Computed values

When Cm2SiBr2 (space group P-3m1, #164) is calculated with r²SCAN+rVV10, the formation energy E_f calculated with spin–orbit coupling (SOC) is -1.400 eV/atom and the DOS at EF with SOC is 0.12 per eV per atom. When CsCm2F8 (space group C2/m, #12) is calculated with r²SCAN, the formation energy E_f calculated with spin–orbit coupling (SOC) is -3.765 eV/atom and the DOS at EF with SOC is 0.66 per eV per atom. We ran r²SCAN on CmZnAl3 (space group I4mm, #107) and found that its formation energy E_f calculated with spin–orbit coupling (SOC) is -0.357 eV/atom and its DOS at EF with SOC is 0.34 per eV per atom. We ran r²SCAN on Cm2PN4 (space group Pnma, #62) and found that its formation energy E_f calculated with spin–orbit coupling (SOC) is -1.215 eV/atom and its DOS at EF with SOC is 0.33 per eV per atom.